Calculated properties

GaInNSb (P3m1), (112̄0)-oriented surface, thickness t = 7.8 Å by MACE-MPA-0 (machine-learned potential) -> E_surf 0.23 J m⁻²
beta-tritin tetranitride (P6₃/m), (0001)-oriented surface, thickness t = 5.2 Å by PET-OMAD-S+D3(BJ) (machine-learned potential) -> E_surf 1.95 J m⁻²